Calculated properties

amorphous In-Ga-Zn-O (In:Ga:Zn = 1:3:2), Ga atom (bonded to 5 O and 1 H; to 5 O without the defect; 2.15 Å from the defect) at an O vacancy holding two H (charge +2; as one H on metal and a hydroxyl; the missing O was bonded to 1 Ga and 3 Zn; nearest metals Zn at 1.8 Å, Zn at 1.9 Å, Ga at 2.2 Å, Zn at 2.9 Å and Ga at 3.3 Å) / DFT (r2SCAN) (remark: such values missed their lab check; a learned potential made the glass) / ⁷¹Ga C_Q 31.1 MHz / electric field gradient asymmetry parameter 0.11